rhombohedral perovskite LaAlO$_3$, vanadium-for-Al substitution, charge +2, atom: Al with 6 O at 1.87 to 1.98 Å, 3.8 Å from the defect by r2SCAN ΔSCF (remark: such values missed their lab check, which had only other elements) -> core-level Al 2p binding-energy shift (relative to the perfect crystal) 0.27 eV, initial-state part of the Al 2p shift (relative to the perfect crystal) 0.30 eV, final-state (screening) part of the Al 2p shift (relative to the perfect crystal) -0.03 eV
monoclinic HfO$_2$ in P2$_1$/c, #14, Ba–Al complex (Ba$_\text{Hf}$–Al$_\text{Hf}$), charge -3, atom: Al with 5 O at 1.78 to 2.01 Å, part of the defect by r2SCAN ΔSCF (remark: such values missed their lab check, which had only other elements) -> core-level Al 2p binding-energy shift (relative to Al on Hf's site at charge -1) -0.83 eV, initial-state part of the Al 2p shift (relative to Al on Hf's site at charge -1) -0.86 eV, final-state (screening) part of the Al 2p shift (relative to Al on Hf's site at charge -1) 0.03 eV